Simulation summary

Co2Ni3 [I4/mmm], (110) surface, 3.4 Å thick film by PBEsol+DMFT → maximum long-time d-shell magnetic moment in the paramagnetic phase 1.564 μ_B, largest instantaneous d-shell magnetic moment 1.840 μ_B
Co5Ga3 [Cmmm] by PBEsol+DMFT → maximum long-time d-shell magnetic moment in the paramagnetic phase 1.712 μ_B, largest instantaneous d-shell magnetic moment 1.915 μ_B
RhCo2Ir6 [Immm] by PBEsol+DMFT → maximum long-time d-shell magnetic moment in the paramagnetic phase 0.375 μ_B, largest instantaneous d-shell magnetic moment 1.539 μ_B, quasiparticle mass enhancement 1/Z 1.272
RhPb2 [I4/mcm] by PBEsol+DMFT → maximum long-time d-shell magnetic moment in the paramagnetic phase 0.080 μ_B, largest instantaneous d-shell magnetic moment 1.168 μ_B, quasiparticle mass enhancement 1/Z 1.089
CrGaSe3 [P-1] by PBEsol+DMFT → maximum long-time d-shell magnetic moment in the paramagnetic phase 3.241 μ_B, largest instantaneous d-shell magnetic moment 3.440 μ_B
IrNi3 [P4/mmm] by PBEsol+DMFT → maximum long-time d-shell magnetic moment in the paramagnetic phase 0.349 μ_B, largest instantaneous d-shell magnetic moment 1.056 μ_B
Mn3Si [P4/mmm] by PBEsol+DMFT → maximum long-time d-shell magnetic moment in the paramagnetic phase 1.780 μ_B, largest instantaneous d-shell magnetic moment 2.477 μ_B
Pd2Cu2InSn [I4mm], (100) surface, 3.8 Å thick film by PBEsol+DMFT → maximum long-time d-shell magnetic moment in the paramagnetic phase 0.015 μ_B, largest instantaneous d-shell magnetic moment 0.637 μ_B, quasiparticle mass enhancement 1/Z 1.008